{"formula": "Sc₅AgTe₈", "sg": "F-43m, No. 216", "xc": "r2SCAN+rVV10", "single-axis rms displacement u_rms (Ag, 0 K) [angstrom]": 0.048, "single-axis rms displacement u_rms (Sc, 0 K) [angstrom]": 0.051, "single-axis rms displacement u_rms (Te, 0 K) [angstrom]": 0.042}
{"formula": "Cr₄CoMgO₈", "sg": "I-4m2, No. 119", "xc": "r2SCAN+U", "single-axis rms displacement u_rms (Mg, 0 K) [angstrom]": 0.048, "single-axis rms displacement u_rms (Co, 0 K) [angstrom]": 0.039, "single-axis rms displacement u_rms (Cr, 0 K) [angstrom]": 0.035, "single-axis rms displacement u_rms (O, 0 K) [angstrom]": 0.050}